Simulation summary

monoclinic Ni2VTe3 in P21/m, free-standing 2D crystal, 1L
functional: HSE06+D3(BJ)
remark: doubtful: it includes the strain energy of another functional's geometry
E_form: -0.2 eV per atom

triclinic SrB2SnS6 in P-1
functional: DFT-PBEsol
reciprocal of the direction-averaged inverse hole effective mass: 0.691 mₑ